reaction Ru(C6H6)(tmm)(g) + 2 (CH3)3CNH2(g) → Ru(s) + 8 C2H4(g) + 2 HCN(g), tmm: trimethylenemethane | r2SCAN+rVV10//rev-vdW-DF2 (remark: this method missed its lab check, putting depositions too far uphill) | electronic contribution to the reaction energy 8.62 eV | ΔrG at 200 °C, pi = 1 bar for every gas 2.28 eV | ΔrG at 300 °C, pi = 1 bar for every gas 1.11 eV | ΔrG at 400 °C, pi = 1 bar for every gas -0.04 eV
the reaction 12 Al3Ti(s) + [Al(N(CH3)2)3]2(g) → 6 AlN(s) + 12 TiC(s) + 32 Al(s) + 18 H2(g) | rev-vdW-DF2 (remark: this method missed its lab check, putting depositions too far uphill) | electronic contribution to the reaction energy -12.85 eV | ΔrG at 200 °C, pi = 1 bar for every gas -26.69 eV | ΔrG at 300 °C, pi = 1 bar for every gas -28.69 eV | ΔrG at 400 °C, pi = 1 bar for every gas -30.73 eV
the reaction Co(CH2CHCH2)(CO)3(g) + SiH3CH3(g) → CoSi(s) + C2H4(g) + C2H2(g) + 3 CO(g) + 5/2 H2(g) | r2SCAN+rVV10//rev-vdW-DF2 (remark: this method missed its lab check, putting depositions too far uphill) | electronic contribution to the reaction energy 4.85 eV | ΔrG at 200 °C, pi = 1 bar for every gas 0.87 eV | ΔrG at 300 °C, pi = 1 bar for every gas 0.15 eV | ΔrG at 400 °C, pi = 1 bar for every gas -0.58 eV
reaction Mo(N(CH3)2)4(g) + 4 H2(g) → Mo(s) + 2 N2(g) + 8 CH4(g) | rev-vdW-DF2 (remark: this method missed its lab check, putting depositions too far uphill) | electronic contribution to the reaction energy -5.83 eV | ΔrG at 200 °C, pi = 1 bar for every gas -9.29 eV | ΔrG at 300 °C, pi = 1 bar for every gas -10.02 eV | ΔrG at 400 °C, pi = 1 bar for every gas -10.74 eV
reaction Rh(acac)3(g) + 9 H2O(g) → Rh(s) + 15 CO(g) + 39/2 H2(g), acac: acetylacetonate | rev-vdW-DF2 (remark: this method missed its lab check, putting depositions too far uphill) | electronic contribution to the reaction energy 24.56 eV | ΔrG at 200 °C, pi = 1 bar for every gas 3.90 eV | ΔrG at 300 °C, pi = 1 bar for every gas 0.56 eV | ΔrG at 400 °C, pi = 1 bar for every gas -2.81 eV
reaction Ti(CH3CH(CH3)O)4(g) + 3 SiH3Cl(g) → TiSi2(s) + SiHCl3(g) + 4 CH3C(CH3)O(g) + 6 H2(g) | optB88-vdW//rev-vdW-DF2 (remark: this method missed its lab check, putting depositions too far uphill) | electronic contribution to the reaction energy 5.62 eV | ΔrG at 200 °C, pi = 1 bar for every gas 0.24 eV | ΔrG at 300 °C, pi = 1 bar for every gas -0.71 eV | ΔrG at 400 °C, pi = 1 bar for every gas -1.66 eV
reaction 5 Al(C2H5)3(g) + TiI4(g) → TiAl(s) + 4 Al(C2H5)2I(g) + 7/2 C2H4(g) + 7/2 C2H6(g) | rev-vdW-DF2 (remark: this method missed its lab check, putting depositions too far uphill) | electronic contribution to the reaction energy -0.31 eV | ΔrG at 200 °C, pi = 1 bar for every gas -3.52 eV | ΔrG at 300 °C, pi = 1 bar for every gas -4.16 eV | ΔrG at 400 °C, pi = 1 bar for every gas -4.78 eV
net ALD reaction MoBr4(g) + 8 SiH2Cl2(g) → MoSi2(s) + 8 H2(g) + 2 SiBr2(g) + 4 SiCl4(g) | rev-vdW-DF2 (remark: this method missed its lab check, putting depositions too far uphill) | electronic contribution to the reaction energy -1.33 eV | ΔrG at 200 °C, pi = 1 bar for every gas -3.67 eV | ΔrG at 300 °C, pi = 1 bar for every gas -4.08 eV | ΔrG at 400 °C, pi = 1 bar for every gas -4.50 eV
reaction RhH(PF3)4(g) + SiH3N(CH3)2(g) → RhSi(s) + 4 PF3(g) + CH3NCH2(g) + 5/2 H2(g) | RPBE//rev-vdW-DF2 (remark: this method missed its lab check, putting depositions too far uphill) | electronic contribution to the reaction energy 1.15 eV | ΔrG at 200 °C, pi = 1 bar for every gas -3.03 eV | ΔrG at 300 °C, pi = 1 bar for every gas -3.79 eV | ΔrG at 400 °C, pi = 1 bar for every gas -4.55 eV
reaction 3 NiSi(s) + Si3H8(g) → 3 NiSi2(s) + 4 H2(g) | optB88-vdW//rev-vdW-DF2 (remark: not checked against measurements) | electronic contribution to the reaction energy -0.44 eV | ΔrG at 200 °C, pi = 1 bar for every gas -1.91 eV | ΔrG at 300 °C, pi = 1 bar for every gas -2.18 eV | ΔrG at 400 °C, pi = 1 bar for every gas -2.46 eV
the reaction Al(CH3CH(CH2)CH3)3(g) + RuCp2(g) → RuAl(s) + 2 CpH(g) + 3 CH3C(CH2)CH3(g) + 1/2 H2(g) | RPBE//rev-vdW-DF2 (remark: this method missed its lab check, putting depositions too far uphill) | electronic contribution to the reaction energy 0.12 eV | ΔrG at 200 °C, pi = 1 bar for every gas -2.93 eV | ΔrG at 300 °C, pi = 1 bar for every gas -3.50 eV | ΔrG at 400 °C, pi = 1 bar for every gas -4.06 eV
reaction 3 Al(CH3CH(CH2)CH3)3(g) + Ti(N(CH3)2)4(g) → Al3Ti(s) + 9 CH3C(CH2)CH3(g) + 4 CH3NCH2(g) + 13/2 H2(g) | RPBE//rev-vdW-DF2 (remark: this method missed its lab check, putting depositions too far uphill) | electronic contribution to the reaction energy 8.11 eV | ΔrG at 200 °C, pi = 1 bar for every gas -4.51 eV | ΔrG at 300 °C, pi = 1 bar for every gas -6.73 eV | ΔrG at 400 °C, pi = 1 bar for every gas -8.96 eV